Simulation summary

formula  space group  system  theory  remark  result
GaInZnO4  R3m  F_i defect, modeled as ordered, q = -1 defects at 1E20/cm³, no phonon scattering by electrons or holes  PBEsol (partly with r2SCAN force constants) + T-matrix and Boltzmann transport  the same calculation in r2SCAN missed its lab check on dopants that give free carriers; the defect's scattering is probably a little low; the real, disordered material conducts heat much less well  mean phonon-defect scattering rate (0.5 THz) 0.031 ns⁻¹; mean phonon-defect scattering rate (1 THz) 0.50 ns⁻¹; mean phonon-defect scattering rate (1.5 THz) 2.8 ns⁻¹; mean phonon-defect scattering rate (2 THz) 18 ns⁻¹; mean phonon-defect scattering rate (3 THz) 34 ns⁻¹; mean phonon-defect scattering rate (4 THz) 48 ns⁻¹
the reaction Co(CO)2* → Co(CO)* + CO* on Co/Si-terminated CoSi(100) precovered with 8.5 SiCl per nm²  -  1.17 nm² cell  rev-vdW-DF2  this method missed its lab check on clean surfaces' barriers; the layer rearranges into a higher form than its reference, and a lower one may exist; the search may have missed a lower arrangement of the layer; only an estimate, as no saddle converged  activation barrier from the adsorbed reactant 0.23 eV; reverse activation barrier from the separately adsorbed products 1.30 eV
unsupported ultrathin film of rutile-phase SnO2 (P42/mnm) consisting of 4 cation planes parallel to (101)  -  bare surfaces  one-shot HSE06 on r2SCAN+rVV10 orbitals and geometries  not checked against measurements; a one-shot gap may be too wide; the k-mesh can miss a band edge  electron affinity (mean of both faces) 6.07 eV; computed band gap (counting any surface states) 2.32 eV
surface step CH2CHCCH2* + O* → CH2CHCCH* + OH* on the (110) face of molybdenum  -  -  harmonic transition-state theory on rev-vdW-DF2  this method missed its lab check on barriers; a lower path, on which other bonds change too, may exist  log10 of the forward rate constant in s⁻¹ (200 °C, per site at unit coverages) -1.9; log10 of the forward rate constant in s⁻¹ (300 °C, per site at unit coverages) 0.8; log10 of the forward rate constant in s⁻¹ (400 °C, per site at unit coverages) 2.7; log10 of the backward rate constant in s⁻¹ (300 °C, per site at unit coverages) 4.1